{"formula": "cubic CoSi2 (cobalt disilicide)", "sg": "Fm-3m", "case": "brittle cleavage along a (111) sheet of Sb solutes occupying Si lattice sites, C1 fluorite type, Sb density 2.05 nm⁻² (1/4 planar primitive cells), cell kept neutral, split between atomic planes 1.53 Å apart, Si as the outermost layer on each side, Sb ending up on the relaxed post-cleavage surface", "xc": "r²SCAN", "E_vac − EF (of the face with Sb) [eV]": 4.79}
{"formula": "defect complex of an oxygen vacancy and an added nitrogen atom near the a-Al2O3/a-InGa3Zn2O8 heterointerface", "case": "d_int = 4.9 Å (in a-InGa3Zn2O8, from interface #1)", "xc": "HISS", "remark": "one site in one model; shallow levels aren't counted; the defect moves or rebonds away from this site; a nearby site is lower; a lower state of another sort isn't counted; includes a wider rearrangement of the stack; a more oxidized form may be more stable; its depth differs with its charge", "most stable defect charge state with the Fermi energy at the amorphous InGa3Zn2O8 valence-band edge [e]": 5}
{"formula": "amorphous In-Ga-Zn oxide (In:Ga:Zn = 1:3:2)", "case": "Ga atom (bonded to 4 O; 2.90 Å from the defect) at interstitial H (charge +1; as a hydroxyl; nearest metals Ga at 2.3 Å, Zn at 2.4 Å, Zn at 2.5 Å, Zn at 2.7 Å and Ga at 2.9 Å)", "xc": "r²SCAN", "remark": "not checked against measurements; a learned potential made the glass; includes a lasting rearrangement of the glass; without the cell's charged background, about 0.2 eV higher per unit of positive charge; with the core hole its sign may differ", "Ga 1s XPS binding energy shift (initial-state approximation) referenced to the mean of all Ga sites in the defect-free film [eV]": 0.14, "initial-state ΔBE(Ga 1s) vs. the same atom without the defect [eV]": -0.08}
{"formula": "interstitial O near the interface of monoclinic HfO2(001) on amorphous SiO2", "case": "0.3 Å into the monoclinic HfO2 from interface 2, bonded to 2 O at charge +2, bonded to 2 Hf + 1 Si at charge -2", "xc": "HSE", "remark": "one site in one model; a metastable level; this method missed its lab check", "(0/-1) charge transition level above the VBM of monoclinic HfO2 [eV]": 2.81, "depth of the (0/-1) transition level below the m-HfO2 conduction-band edge [eV]": 2.87, "Fermi level above the amorphous SiO2 VBM at which charge states 0 and -1 have equal formation energy [eV]": 3.42, "conduction band minimum of amorphous SiO2 minus the (0/-1) charge transition level [eV]": 4.05, "(-1/-2) charge transition level above the VBM of monoclinic HfO2 [eV]": 2.21, "depth of the (-1/-2) transition level below the m-HfO2 conduction-band edge [eV]": 3.47}
{"formula": "the aqueous cleavage of the Si-N bond of SiF3-N(SiH3)2 (a cluster model of silicon nitride) by HF2⁻", "case": "4 further explicit waters, etchant at 1 mol/L, associative path", "xc": "LC-ωPBE-D3(BJ)/SMD//B3LYP-D4", "remark": "this method missed its lab check; the change with temperature is unreliable; ωB97M-V's Si-N barriers are far below those from measured etch rates", "decadic logarithm of the Eyring–Polanyi rate per bond in s⁻¹ at 80 °C with etchant at 1 mol dm⁻³": 7.3}
{"formula": "amorphous In-Ga-Zn oxide (In:Ga:Zn = 1:1:2)", "case": "O atom (bonded to 3 In and 1 Zn; 3.26 Å from the defect) at interstitial H (charge +1; as a hydroxyl; nearest metals In at 2.7 Å, In at 2.8 Å, Zn at 2.9 Å, Zn at 2.9 Å and Ga at 3.1 Å)", "xc": "r²SCAN", "remark": "such values missed their lab check; a learned potential made the glass", "oxygen-17 quadrupolar coupling C_Q [MHz]": 2.74, "asymmetry ηQ of the quadrupole coupling tensor": 0.44}
{"formula": "wurtzite AlN", "sg": "P63mc", "case": "B on Al's site next to interstitial N, charge +2, Cs symmetry, local vibrational mode: the 3rd highest of 5", "xc": "RPBE at r2SCAN's lattice", "ω_harm [1/cm]": 960}
{"formula": "the reaction Al(EtCp)Cl2* → Al(EtCp)Cl* + Cl* on Al/Co-terminated CoAl(110)", "xc": "harmonic transition-state theory on r2SCAN+rVV10//rev-vdW-DF2", "remark": "the same calculation in rev-vdW-DF2 missed its lab check on barriers; an adsorbate's ring lies on the surface, and has nearly left its metal; the slab's lower magnetic state isn't used", "log10(kf/s⁻¹) at 200 °C": 11.6, "log10(kf/s⁻¹) at 300 °C": 11.8, "log10(kf/s⁻¹) at 400 °C": 11.9, "log10 kb (s⁻¹ per site, unit coverages) at 300 °C": 9.8}
{"formula": "amorphous indium gallium zinc oxide with an atomic ratio of In:Ga:Zn = 5:1:3", "case": "Zn atom (bonded to 4 O at 1.91 to 2.15 Å), quenched structure 5, no defects", "xc": "HSE06 on r2SCAN geometries", "remark": "such values missed their lab check; a learned potential made the glass", "⁶⁷Zn quadrupole coupling C_Q (eQV_zz/h) [MHz]": -34.5}
{"formula": "otherwise bare β2(2×4)-reconstructed InAs(001) surface", "case": "reaction AsH3(g) + CH3* → AsH2* + CH4(g) (exchange with a surface group; the molecule's H atom bonds to the surface group's C atom, and the rest of the molecule stays on the surface) at a surface In atom at the trench's edge, neighbouring As site occupied by H, cell area 2.96 nm²", "xc": "rev-vdW-DF2//r2SCAN+rVV10", "remark": "not checked against measurements", "binding energy before reaction (negative if bound) [eV]": -0.44, "reaction energy from separated reactants to separated products [eV]": -0.74, "reaction energy from separated reactants to separated products, best site found [eV]": -1.15, "ΔE_rxn from the separated reactants to the adsorbed products, prior to desorption [eV]": -0.92, "desorption energy of the gaseous product [eV]": 0.18}
{"formula": "amorphous oxide of In and Zn in the atomic ratio 1:5", "case": "O atom (bonded to 1 In and 3 Zn; 3.09 Å from the defect) at interstitial H (charge -1; as H on metal; nearest metals Zn at 1.6 Å, Zn at 1.9 Å, Zn at 2.1 Å, Zn at 3.0 Å and Zn at 3.1 Å)", "xc": "r²SCAN", "remark": "not checked against measurements; a learned potential made the glass; usually not the lowest form at this charge; without the cell's charged background, about 0.2 eV higher per unit of positive charge; with the core hole its sign may differ", "O 1s XPS binding energy shift (initial-state approximation) referenced to the mean of all O sites in the defect-free film [eV]": 0.22, "initial-state ΔBE(O 1s) vs. the same atom without the defect [eV]": 0.09}
{"formula": "the reactant complex of the gas-phase ligand exchange TaCp(CO)4 + AlH3 → TaH(CO)4 + AlH2Cp", "case": "singlet", "xc": "PW6B95-D3(BJ)//ωB97X-D3(BJ)", "remark": "not checked against measurements", "enthalpy change from the free reactants at 298 K [kJ mol⁻¹]": -41.1}
{"formula": "normal spinel magnesium aluminium oxide", "case": "Zr_Al", "xc": "HSE", "d_min(Zr–O), q = +1 [Å]": 2.05, "displacement of Zr from the lattice site in charge state +1 [Å]": 0.00, "d_min(Zr–O), q = 0 [Å]": 2.09, "displacement of Zr from the lattice site in charge state 0 [Å]": 0.00, "d_min(Zr–O), q = -1 [Å]": 2.17, "displacement of Zr from the lattice site in charge state -1 [Å]": 0.08}
{"formula": "chd adsorbed on Ir(111) precovered with 2.5 Me-amd per nm²", "case": "1.61 nm² cell, Me-amd: N,N'-dimethylacetamidinate, chd: 1,3-cyclohexadiene", "xc": "rev-vdW-DF2", "remark": "this method missed its lab check on clean surfaces", "adsorbate binding energy (negative = attractive) [eV]": -1.63}
{"formula": "rutile tin(IV) oxide", "sg": "P4_2/mnm", "case": "Ni_Sn, charge -1, spin 3/2, about D2h symmetry, nucleus: O with 3 Sn at 2.06 to 2.07 Å, 4.65 Å from the atom with the most spin, mean of 2 alike", "xc": "r2SCAN on HSE06 geometries", "remark": "the ground state is unsure", "oxygen-17 quadrupole coupling constant (QCC) [MHz]": 6.40, "spin density integrated over the atom's Voronoi cell [electrons]": 0.010}
{"formula": "α-quartz SiO2(10-10) with 7.6 vicinal silanols per nm², after adsorbing 6.1 HF per nm²", "case": "removal of one surface atom as SiF4(g), surface area of 1.31 nm² per cell", "xc": "rev-vdW-DF2//r2SCAN+rVV10", "remark": "not checked against measurements; an upper bound", "minimum removal energy over the sites sampled, any ligands coming from the surface [eV]": 2.44}
{"formula": "HfZrO4", "sg": "Pc", "case": "Ta on Hf's site next to Y on Hf's site, polar orthorhombic phase, Hf and Zr in alternate (001) planes, charge +1, spin 1/2, about C1 symmetry, nucleus: Hf with 7 O at 2.09 to 2.28 Å, 2.12 Å from the atom with the most spin", "xc": "HSE", "remark": "a lower, rearranged state exists", "spin density integrated over the atom's Voronoi cell [electrons]": -0.008, "l = 1 component of the spin population in the atom's PAW sphere [electrons]": -0.001, "d-orbital spin population in the atom's PAW sphere [electrons]": -0.008}
{"formula": "trigonal W2C (tungsten hemicarbide)", "sg": "P-31m", "case": "Ir_i", "xc": "PBEsol on r2SCAN geometries", "remark": "not checked against measurements", "solution energy of Ir relative to bulk Ir [eV]": 4.92}
{"formula": "diamond (carbon)", "case": "C_i-Ge_C complex, charge -1, spin 1/2, about Cs symmetry, nucleus: C with 4 C at 1.44 to 1.60 Å, 2.26 Å from the atom with the most spin, mean of 2 alike", "xc": "DD-PBE0 on HSE06 geometries", "carbon-13 contact hyperfine coupling [MHz]": 32.4, "axial component b of the carbon-13 hyperfine tensor (A∥ = a + 2b) [MHz]": 3.38, "spin density integrated over the atom's Voronoi cell [electrons]": 0.028}
{"formula": "fluorine ingress at the (111) face of molybdenum", "case": "F overlayer of areal density 5.8 nm⁻² (3 atoms per cell), most weakly held atom penetrating from its optimal site no more than 2.15 Å beneath the surface to its optimal site 2.15 to 4.3 Å beneath it, remainder left adsorbed", "xc": "rev-vdW-DF2", "remark": "not checked against measurements", "effective barrier for the overall process, ZPE not included [eV]": 0.39, "barrier zero-point correction ΔZPE [eV]": 0, "attempt frequency ν0 (T = 300 °C) [s⁻¹]": 3.5e+12}
{"formula": "atomic C on the Si-terminated MnP-type RhSi(011) surface", "case": "axes b < a < c, 1.3 C atoms/nm², most stable site", "xc": "rev-vdW-DF2", "remark": "this method missed its lab check on pure metals", "C adatom binding energy (gas reference: CH4 − 2 H2, exothermic negative) [eV]": 2.83}
{"formula": "reaction Ni(dmap)2* → Ni(dmap)* + dmap* on Al/Ni-terminated NiAl(110) precovered with 12.2 Al per nm²", "case": "1.64 nm² cell, dmap: 1-dimethylamino-2-propoxide", "xc": "harmonic transition-state theory on rev-vdW-DF2", "remark": "this method missed its lab check on clean surfaces' barriers; the saddle is mainly another motion than the bond's breaking; may be too fast, as any rise to the separated fragments isn't counted; DFT didn't follow the whole path; further bonds break past the saddle", "log10(kf/s⁻¹) at 200 °C": 11.8, "log10(kf/s⁻¹) at 300 °C": 12.0, "log10(kf/s⁻¹) at 400 °C": 12.1, "log₁₀ of the surface reaction probability per collision from the gas phase at 300 °C": 0.0}
{"formula": "amorphous indium gallium zinc oxide with an atomic ratio of In:Ga:Zn = 2:1:3", "case": "O atom (bonded to 2 Ga and 2 Zn; 3.03 Å from the defect) at an O vacancy holding one H (charge -1; as H on metal; the missing O was bonded to 2 In and 2 Zn; nearest metals Zn at 1.7 Å, In at 1.8 Å, Zn at 2.0 Å, In at 2.4 Å and In at 3.5 Å)", "xc": "r²SCAN", "remark": "such values missed their lab check; a learned potential made the glass; it may ionize in a larger cell; metals trap two of the electrons, and in HSE06 such forms are almost never as stable as charge +1", "oxygen-17 quadrupolar coupling C_Q [MHz]": 4.38, "asymmetry ηQ of the quadrupole coupling tensor": 0.19}
{"formula": "amorphous In-Ga-Zn oxide (In:Ga:Zn = 1:4:1)", "case": "mean spectrum of 8 random O atoms, defect-free, quenched sample 8, 1 eV broadening, energy scale calibrated to ZnO's measured peak", "xc": "r2SCAN with half a core hole", "remark": "such values missed their lab check; a learned potential made the glass", "photon energy at which the O K-edge absorption cross section first reaches 0.25 Mb [eV]": 532.65, "intensity-weighted mean energy of the O K-edge absorption (528–548 eV) [eV]": 539.17, "O K-edge XANES peak energy (peak 1 of 2) [eV]": 535.1, "O K-edge NEXAFS peak energy (2nd peak out of 2) [eV]": 538.6}